| crystal | symmetry | system | theory | remark | surface energy σ [J/m²] |
|---|---|---|---|---|---|
| platinum palladium antimonide Pt4Pd3Sb | I4/mmm | (100) face, 6.0 Å slab | HSE | doubtful: it includes the strain energy of another functional's geometry | 1.55 |
| intermetallic Ta2VMo3 | P4/mmm | (110) face, 8.9 Å slab | HSE | doubtful: it includes the strain energy of another functional's geometry | 2.91 |
| intermetallic Sc2Rh3Ga | P-3m1 | (10-10) face, 7.6 Å slab | PET-OMat-S (machine-learned potential) | - | 1.73 |
| intermetallic Ru2Rh2NiAl5 | P4mm | (110) face, 8.4 Å slab | GAM | doubtful: it includes the strain energy of another functional's geometry | 2.50 |
| intermetallic CrRu3 | Pmmn | (001) face, 9.2 Å slab | HSE | doubtful: it includes the strain energy of another functional's geometry | 2.73 |
| magnesium ruthenium rhodium silicide MgRuRhSi | F-43m | (110) face, 6.3 Å slab | SevenNet-l3i5 (machine-learned potential) | - | 1.52 |
| WCuAl | P3112 | (0001) surface, 10.6 Å film | HSE | doubtful: it includes the strain energy of another functional's geometry | 1.77 |
| magnesium rhodium silicide Mg2Rh2Si | P4/mbm | (100) face, 12.1 Å slab | r²SCAN | - | 1.95 |
| YHOS | P21/m | (010) face, 3.9 Å slab | LDA | doubtful: it includes the strain energy of another functional's geometry | 0.81 |
| Ti5Rh4Pt | P4/mmm | (110) surface, 8.2 Å film | GGA-PBEsol | - | 2.22 |
| TaVMoC2 | R3m | (11-20) surface, 9.1 Å film | r2SCAN+SOC | - | 3.18 |
| magnesium rhodium silicide Mg2RhSi | P63/mmc | (10-10) face, 3.6 Å slab | HISS | doubtful: it includes the strain energy of another functional's geometry | 1.45 |
| Zr6InC | R-3 | (11-20) surface, 8.5 Å film | r2SCAN+SOC | doubtful: it includes the strain energy of another functional's geometry | 1.75 |
| Zr3Ta2C5 | C2/m | (100) surface, 14.0 Å film | HSE | doubtful: it includes the strain energy of another functional's geometry | 4.44 |
| ordered Sc0.25In0.5Al0.25N | I-4 | (100) face, 12.0 Å slab | PET-OMat-S (machine-learned potential) | - | 2.58 |
| tungsten cobalt germanide WCoGe | P-62m | (10-10) face, 20.7 Å slab | HSE | doubtful: it includes the strain energy of another functional's geometry | 2.04 |
| intermetallic Sr2CaZn9 | C2/m | (100) face, 13.5 Å slab | SevenNet-l3i5 (machine-learned potential) | - | 0.40 |
| intermetallic Sc4Zr5 | I4/mmm | (110) face, 13.5 Å slab | LDA | doubtful: it includes the strain energy of another functional's geometry | 1.38 |
| Al2SbBi | I-42d | (110) face, 4.4 Å slab | sX-LDA | doubtful: it includes the strain energy of another functional's geometry | 0.53 |
| tantalum molybdenum oxide Ta2MoO6 | P42/mnm | (001) face, 4.3 Å slab | r²SCAN | - | 2.33 |
| intermetallic CrRh3 | P-6m2 | (11-20) face, 5.3 Å slab | GGA-PBEsol | - | 3.06 |
| CaCu4P2 | P42/mnm | (001) surface, 5.6 Å film | GGA-PBEsol | - | 1.33 |
| Y2InN | Cmcm | (001) surface, 4.8 Å film | r2SCAN+D3(BJ) | - | 1.19 |
| PdAu3In2 | C2/m | (100) surface, 17.8 Å film | GGA-PBEsol | - | 1.13 |
| Pd4AuSn | C2/m | (110) surface, 7.1 Å film | r²SCAN | - | 1.50 |
| BaAg3Sb2 | C2/m | (110) surface, 8.8 Å film | HSE | doubtful: it includes the strain energy of another functional's geometry | 0.54 |
| MgLa3Al2 | P-3m1 | (10-10) surface, 9.3 Å film | r2SCAN+D4 | - | 1.01 |
| ordered ScSe0.5S0.5 | R3m | (11-20) face, 10.9 Å slab | GGA-PBEsol | - | 1.27 |
| intermetallic RhPt3 | Pm-3m | (111) face, 6.7 Å slab | GGA-PBEsol | - | 2.05 |
| Rb2ZnGe | Cmcm | (010) surface, 11.8 Å film | GGA-PBEsol | - | 0.44 |
| intermetallic W7Ag | Cmmm | (100) face, 6.3 Å slab | EAM (force field) | - | 2.69 |
| FePt4Ni3 | I4/mmm | (100) surface, 7.6 Å film | PET-OMat-S (machine-learned potential) | - | 2.12 |